Crystal & Case & Functional & Remark & Result \\
\hline
rutile SnO$_2$ & Ti-on-Sn substitution (Ti$_{Sn}$), spin-polarized, total moment 1 μB at charge state +1 and 0 μB at charge state 0 & HSE06 hybrid DFT & - & mass-weighted lattice relaxation ΔQ between the +1 and 0 charge states 3.03 amu^½ Å; largest shift in atomic position between the relaxed +1 and 0 charge states 0.22 angstrom \\
hydrolytic Si–N scission mediated by aqueous H$_3$PO$_4$ in a Si(OH)$_3$-NHSiF$_3$ cluster representing silicon nitride & associative pathway, 3 additional explicit waters, etchant concentration 1 mol/L & LC-ωPBE-D3(BJ)/SMD//B3LYP-D4 & this method missed its lab check; ωB97M-V's Si-N barriers are far below those from measured etch rates & Δ‡G at 25 °C (greatest increase from the reactants or any preceding local minimum) 73.4 kJ mol⁻¹; log10 of the pseudo-first-order Eyring rate constant per bond in s⁻¹ at 25 °C and 1 mol/L etchant -0.1 \\